Simulation summary

Crystal	System	Functional	Remark	Result
O vacancy defect near the interface of an amorphous Al2O3 film with a β-Ga2O3(-201) substrate	6.0 Å into the β-Ga2O3 from interface 1, at a site bonded to 4 Ga, Fermi level at the VBM of β-Ga2O3, against O2 molecules	DFT (r2SCAN)	one site in one model; not checked against measurements	formation energy, charge state +2 0.61 eV; formation energy, charge state +1 3.19 eV; formation energy, charge state 0 5.17 eV
interstitial oxygen near the interfaces of SiO2 on the polar basal faces of 4H-SiC	0.6 Å into the amorphous SiO2 from interface 2, the C face, (000-1), of 4H-SiC against SiO2, bonded to 2 Si at charge 0, bonded to 2 Si at charge -2, Fermi level at the VBM of 4H-SiC, against O2 molecules	hybrid DFT (HSE06)	one site in one model; includes a wider rearrangement of the stack; its rebonding leaves an atom further out short of a bond; the defect moves or rebonds away from this site; not converged with the cell's size; not checked against measurements	formation energy, charge state -2 3.39 eV
CH3O_ad on the molybdenum (321) facet already bearing Cp ligands at a surface density of 2.4 nm⁻²	1.67 nm² cell	optB88-vdW//rev-vdW-DF2	the same calculation in rev-vdW-DF2 missed its lab check on clean surfaces; the layer has a lower arrangement that the search missed	E_form (ref. CH4(g), H2O(g), H2(g)) -0.58 eV
interstitial H near the HfO2/InP(001) interface, the InP being In-terminated	1.3 Å into the InP from interface 2, the lower cation-terminated (001) face of InP against HfO2, bonded to 1 O at charge +1, bonded to 1 Hf + 1 In at charge -1, Fermi level at the VBM of InP, against H2 molecules	HISS	one site in one model; its depth differs with its charge; not checked against measurements	formation energy, charge state +1 -1.73 eV; formation energy, charge state -1 2.67 eV